Computed values

formula  case  functional  remark  result
freestanding (100)-oriented cubic fluorite CeO2 (Fm-3m) film 6 cation layers thick  clean slab with optimized in-plane lattice vectors, areas as cleaved  one-shot HSE06 on r2SCAN+rVV10 orbitals and geometries  not checked against measurements; one-shot gaps come out too wide in this compound; the k-mesh can miss a band edge  χ (bulk CBM, two-surface average) 3.85 eV
freestanding (110)-oriented ZrO2 thin film 8 cation layers thick, cut from the ferroelectric orthorhombic Pca2_1 phase  37 Å² surface cell with 1 × (3 O removed, 2 N substituted in) on each side, polar along [001]  HSE06 on r2SCAN+rVV10 geometries  not checked against measurements; the k-mesh can miss a band edge  χ (bulk CBM, two-surface average) 0.66 eV
freestanding (100)-oriented Hf0.5Zr0.5O2 thin film 6 cation layers thick, cut from the ferroelectric orthorhombic Pca2_1 phase  polarization along the c axis, alternating Hf/Zr layers, coverage of 2 H2O per 26 Å² on each surface  r2SCAN+rVV10  not checked against measurements; sensitive to the arrangement of H; the k-mesh can miss a band edge  P− surface electron affinity 1.95 eV
t-HfO2 (001) slab in vacuum (P42/nmc, 4 cation layers)  hkl in the 3.6 × 3.6 × 5.2 Å cell setting, O → 2 F substitution at a coverage of 2 per 25 Å² on each surface  HSE06 on r2SCAN+rVV10 geometries  not checked against measurements; the film left that phase as it relaxed, and what it became depends on the search; the k-mesh can miss a band edge  E_ea averaged over the two sides 2.65 eV